First-principles data

Crystal; Space group; System; Method; Remark; Spin-up minus spin-down p occupation in the atom's PAW sphere [electrons]
alpha-quartz SiO2; P3221; interstitial Ir, charge +1, spin 1, about C2 symmetry, nucleus: O with 2 Si at 1.62 to 1.64 Å, 2.58 Å from the atom with the most spin, mean of 2 alike; HSE06; -; 0.030
β-silicon nitride; -; Zr incorporated on the Si sublattice, charge -1, spin 1/2, about Cs symmetry, nucleus: N with 3 Si at 1.73 to 1.76 Å, 3.16 Å from the atom with the most spin; HSE06; -; 0.013
α-Al2O3; R-3c; C on Al's site next to N on O's site, charge -1, spin 1/2, about C1 symmetry, nucleus: O with 1 C at 1.44 Å and 3 Al at 1.94 to 2.13 Å, 1.44 Å from the atom with the most spin; HSE06; this charge is never the stable one; 0.029
rutile titanium dioxide; -; Fe incorporated on the Ti sublattice, charge +2, spin 2, about Cs symmetry, nucleus: O with 1 Fe at 1.76 Å and 2 Ti at 2.08 to 2.18 Å, 1.76 Å from the atom with the most spin, mean of 2 alike; HSE06; -; 0.209
beta-gallium oxide; C2/m, #12; N incorporated on the O sublattice, charge +2, spin 1/2, on the O site with 3 Ga at a mean 1.91 Å, about C1 symmetry, nucleus: O with 3 Ga at 1.82 to 1.94 Å, 2.84 Å from the atom with the most spin; HSE06; -; 0.015
monoclinic hafnium oxide; -; S incorporated on the O sublattice, charge +3, spin 1/2, on the O site with 3 Hf at a mean 2.08 Å, about C1 symmetry, nucleus: O with 3 Hf at 2.06 to 2.15 Å, 2.53 Å from the atom with the most spin; HSE06; this charge is never the stable one; 0.072
IGZO (InGaZnO4); P2/m, #10; complex formed by a Zn-on-Ga antisite defect and H at an interstitial site, Ga and Zn ordered in rows, charge +1, spin 1/2, about C1 symmetry, nucleus: O with 2 Ga at 1.90 to 2.14 Å and 2 Zn at 1.98 to 2.02 Å, 2.62 Å from the atom with the most spin; HSE06; -; 0.068
monoclinic zirconia; P2_1/c, #14; Zr self-interstitial, charge -1, spin 1/2, about C1 symmetry, nucleus: O with 5 Zr at 2.12 to 2.34 Å, 4.71 Å from the atom with the most spin; HSE06; -; 0.004
Si2N2O; Cmc21; vacancy of O next to a vacancy of O, charge -1, spin 1/2, about Cs symmetry, nucleus: N with 3 Si at 1.72 to 1.83 Å, 1.83 Å from the atom with the most spin, mean of 2 alike; HSE06; -; 0.011
zircon-type hafnium silicate; -; Si-on-Hf antisite defect, charge -1, spin 1/2, about C1 symmetry, nucleus: O with 1 Si at 1.59 Å and 1 Hf at 2.08 Å, 2.7 Å from the atom with the most spin; HSE06; -; 0.024
α-quartz germanium dioxide; P3_121, #152; oxygen divacancy, charge +1, spin 1/2, about C1 symmetry, nucleus: O with 2 Ge at 1.73 to 1.78 Å, 1.78 Å from the atom with the most spin, the higher in isotropic coupling's size of 2 such; HSE06; this charge is never the stable one; 0.032
wurtzite AlN; P63mc; O on N's site next to interstitial H, charge +1, spin 1/2, about Cs symmetry, nucleus: O with 4 Al at 1.93 to 1.98 Å, part of the defect, 2.32 Å from the atom with the most spin; HSE06; this charge is never the stable one; 0.019